First-principles data

A-La2O3, Al_La-Va_O pair, charge -1, spin 1/2, on the O site with 4 La at a mean 2.39 Å, about Cs symmetry, nucleus: La with 7 O at 2.36 to 2.83 Å, 3.79 Å from the atom with the most spin, mean of 2 alike / DD-PBE0 on HSE06 geometries (remark: hardly checked against measurements for such a metal; the orbital term is left out, and may be large; the isotropic part lacks core polarization) / ¹³⁹La isotropic hyperfine coupling constant: -6.82 MHz / lanthanum-139 axial hyperfine parameter b (with A∥ = a + 2b): 1.51 MHz